{"compound": "NbAs₂ (niobium diarsenide)", "space_group": "C2/m", "system": "Mo substitutional on Nb, 1 in 16", "method": "PBEsol", "remark": "doubtful", "ΔE_sub [eV]": 0.90}
{"compound": "ordered Sn₀.₅Ge₆.₅C", "space_group": "Cm", "system": "Al substitutional on Ge (site 1 of 13), 1 in 39", "method": "r2SCAN", "ΔE_sub [eV]": 0.11}
{"compound": "BiSb₂GaSe₆", "system": "Cd substitutional on Ga in a sheet, 1 in 4", "method": "r2SCAN", "remark": "doubtful: it includes the strain energy of another functional's geometry", "ΔE_sub [eV]": 0.11}
{"compound": "TaNbFe₂B₂", "space_group": "Amm2", "system": "Cu substitutional on Fe (next to 1 B, 4 Fe, 1 Nb and 4 Ta), 1 in 10", "method": "PBEsol", "ΔE_sub [eV]": 0.53}
{"compound": "cubic niobium-tin", "system": "La substitutional on Nb, 1 in 24", "method": "PET-OMAD-S (machine-learned potential)", "ΔE_sub [eV]": 1.49}
{"compound": "RuRh₄Al₅", "space_group": "P4/mmm", "system": "Ag substitutional on Ru, 1 in 4", "method": "r2SCAN+D3(BJ)-ATM", "ΔE_sub [eV]": 1.61}
{"compound": "InSb₂Se₃", "space_group": "P3̄m1", "system": "Pb substitutional on Sb (3-fold site), 1 in 12", "method": "r2SCAN+rVV10+SOC", "remark": "doubtful: it includes the strain energy of another functional's geometry", "ΔE_sub [eV]": 0.40}
{"compound": "Zr₂AuAl₂", "space_group": "P4/mbm", "system": "Ag substitutional on Au, 1 in 8", "method": "HSE06", "remark": "doubtful: it includes the strain energy of another functional's geometry", "ΔE_sub [eV]": 1.21}
{"compound": "In₂GaAsSb₂", "space_group": "I4̄m2", "system": "Zn substitutional on In, 1 in 10", "method": "HSE06", "remark": "doubtful", "ΔE_sub [eV]": 0.57}
{"compound": "TaMoRu3Pt3", "space_group": "P-6m2", "system": "Ag substituting for Ru, 1 in 9", "method": "MACE-MPA-0 (machine-learned potential)", "ΔE_sub [eV]": 0.97}
{"compound": "Ta₆GaSb", "space_group": "Pm3̄", "system": "Nb substitutional on Ta, 1 in 24", "method": "PBEsol", "ΔE_sub [eV]": -0.20}
{"compound": "CsCl-type IrAl", "system": "Co substitutional on Al, 1 in 16", "method": "PET-OMat-S (machine-learned potential)", "ΔE_sub [eV]": 2.07}
{"compound": "Ti₃NbN₄", "space_group": "Pm3̄m", "system": "Zr substitutional on Ti, 1 in 12", "method": "optB86b-vdW", "remark": "doubtful: it includes the strain energy of another functional's geometry", "ΔE_sub [eV]": 0.25}
{"compound": "CaPd₂GeSi", "space_group": "I4mm", "system": "Sn substitutional on Si, 1 in 5", "method": "r2SCAN+SOC", "remark": "doubtful: it includes the strain energy of another functional's geometry", "ΔE_sub [eV]": 0.49}
{"compound": "ordered CsCl₀.₇₅Br₀.₂₅", "space_group": "Pm3̄m", "system": "Se substitutional on Br, 1 in 4", "method": "r2SCAN", "ΔE_sub [eV]": 3.23}
{"compound": "GaAlPSb", "space_group": "Pm", "system": "Zn substitutional on Al (site 1 of 3), 1 in 12", "method": "r2SCAN-L", "remark": "doubtful: it includes the strain energy of another functional's geometry", "ΔE_sub [eV]": 0.66}
{"compound": "HfTiGe", "space_group": "P4/nmm", "system": "Nb substitutional on Hf, 1 in 8", "method": "MACE-MPA-0 (machine-learned potential)", "ΔE_sub [eV]": 0.56}
{"compound": "Sn2SiGe3", "space_group": "P1", "system": "Bi substituting for Ge (site 3 of 6), 1 in 12", "method": "LDA", "remark": "doubtful: it includes the strain energy of another functional's geometry", "ΔE_sub [eV]": 0.95}
{"compound": "Sr₂CuO₂ClBr", "space_group": "I4mm", "system": "La substitutional on Sr (site 1 of 2), 1 in 10", "method": "PBEsol", "ΔE_sub [eV]": -1.61}
{"compound": "AlSnO3", "space_group": "P-31m", "system": "Ge substituting for Al, 1 in 6", "method": "WC", "remark": "doubtful: it includes the strain energy of another functional's geometry", "ΔE_sub [eV]": 4.12}
{"compound": "MgNi₂P₂", "space_group": "I4/mmm", "system": "Al substitutional on Ni, 1 in 10", "method": "PBEsol", "ΔE_sub [eV]": 1.48}
{"compound": "CdIn₂O₄ (cadmium indate)", "space_group": "I4₁/amd", "system": "Ni substitutional on Cd, 1 in 4", "method": "PBEsol", "remark": "doubtful: the run may have ended in a false, metastable or unconverged electronic or spin state", "ΔE_sub [eV]": 2.27}
{"compound": "cubic indium arsenide", "space_group": "F4̄3m", "system": "Ru substitutional on In, 1 in 16", "method": "SCAN+rVV10", "remark": "doubtful: it includes the strain energy of another functional's geometry", "ΔE_sub [eV]": 2.08}
{"compound": "SrFeCr₂O₈", "space_group": "P3̄", "system": "N substitutional on O (1-fold site), 1 in 24", "method": "r2SCAN+rVV10", "remark": "doubtful: it includes the strain energy of another functional's geometry", "ΔE_sub [eV]": 3.23}
{"compound": "Ta₄V₉", "space_group": "R3̄m", "system": "Mn substitutional on vanadium (6-fold site), 1 in 36", "method": "r2SCAN", "ΔE_sub [eV]": -0.33}
{"compound": "ordered WSe₀.₅Te₁.₅", "space_group": "P3̄m1", "system": "As substitutional on Se, 1 in 8", "method": "r2SCAN", "remark": "doubtful: it includes the strain energy of another functional's geometry", "ΔE_sub [eV]": 1.37}
{"compound": "TiMo₂Mn", "space_group": "F4̄3m", "system": "Fe substitutional on Mn, 1 in 8", "method": "r2SCAN", "ΔE_sub [eV]": 0.11}
{"compound": "L12 TiPd₃", "system": "Ag substitutional on Pd, 1 in 24", "method": "OFR2", "remark": "doubtful: it includes the strain energy of another functional's geometry", "ΔE_sub [eV]": 1.35}
{"compound": "Ti5TaIr2", "space_group": "P-4m2", "system": "Ru substituting for Ir, 1 in 8", "method": "HSE06", "ΔE_sub [eV]": 1.32}
{"compound": "chalcopyrite cadmium tin phosphide", "system": "Pb substitutional on Cd, 1 in 8", "method": "HSE06", "remark": "doubtful: it includes the strain energy of another functional's geometry", "ΔE_sub [eV]": 1.84}
{"compound": "minium (red lead)", "system": "Cd substitutional on Pb (3-fold site), 1 in 12", "method": "LDA", "remark": "doubtful: it includes the strain energy of another functional's geometry", "ΔE_sub [eV]": 0.91}
{"compound": "rock-salt SnTe", "space_group": "Fm-3m", "system": "Se substituting for Sn, 1 in 16", "method": "r2SCAN", "ΔE_sub [eV]": 1.59}